Calculated properties

1. La2Ir3Ge5 in Ibam, (110) surface, ending in half a plane of La over Ge and, on the other side, ending in half a plane of La over 2 Ge: DFT (r2SCAN) mean E_surf 1.39 J/m², isotropic part of the mean tensile surface stress 0.7 N/m